Computed values

compound; space group; lab value; method; remark; result
Mn2IrAl; P4/mmm, no. 123; -; DFT (r2SCAN); -; "largest atomic moment 3.59 μB; magnetisation 0.00 T; size of the spin polarisation at Fermi level 0.00 %; lead of parallel spins over the best other order -160 meV per magnetic atom"
AgMnSbO4F2; P-1; -; r²SCAN+U+rVV10; -; "largest atomic moment 2.67 μB; magnetisation 0.00 T; lead of parallel spins over the best other order -1 meV per magnetic atom"
cobalt(II) bromide (CoBr2); Ibam, no. 72; CoBr2 (hexagonal, P-3m1): ordered moment 2.8 μB (for Co, neutron diffraction); r²SCAN+U; -; "largest atomic moment 2.59 μB; magnetisation 0.00 T; lead of parallel spins over the best other order -39.7 meV per magnetic atom"
FeGa2Sn; P-4; -; DFT (r2SCAN); the magnetic order is undecided; "largest atomic moment 2.75 μB; magnetisation 0.36 T; size of the spin polarisation at Fermi level 11 %; lead of parallel spins over the best other order 2 meV per magnetic atom"
LaAcCu2O6; R32, no. 155; -; r²SCAN+U; -; "largest atomic moment 0.78 μB; magnetisation 0.00 T; lead of parallel spins over the best other order -156 meV per magnetic atom"
La2Co2S5; P-4m2, no. 115; -; r²SCAN+rVV10; -; "largest atomic moment 2.27 μB; magnetisation 0.00 T; lead of parallel spins over the best other order -113 meV per magnetic atom"
NaAg2Cu2Fe5Se10; P222; -; DFT (r2SCAN); -; "largest atomic moment 3.34 μB; magnetisation 0.00 T; lead of parallel spins over the best other order -447 meV per magnetic atom"
AuCr2SbO4; P3, no. 143; -; r²SCAN+U+rVV10; -; "largest atomic moment 2.40 μB; magnetisation 0.00 T; size of the spin polarisation at Fermi level 1 %; lead of parallel spins over the best other order -65 meV per magnetic atom"
SrTiO; P4/nmm; -; DFT (r2SCAN); -; "largest atomic moment 0.75 μB; magnetisation 0.00 T; size of the spin polarisation at Fermi level 0.00 %; lead of parallel spins over the best other order -26 meV per magnetic atom"
Zn2Mn2Nb2O9; P-3c1, no. 165; -; r²SCAN+U; -; "largest atomic moment 4.18 μB; magnetisation 0.00 T; lead of parallel spins over the best other order -37 meV per magnetic atom"
CaMgMnN2; P-3m1, no. 164; -; DFT (r2SCAN); -; "largest atomic moment 3.46 μB; magnetisation 0.00 T"
La2RhSe; P63/mmc, no. 194; -; DFT (r2SCAN); the magnetic order is undecided; "largest atomic moment 0.04 μB; magnetisation 0.03 T; size of the spin polarisation at Fermi level 7 %; lead of parallel spins over the best other order 1 meV per magnetic atom"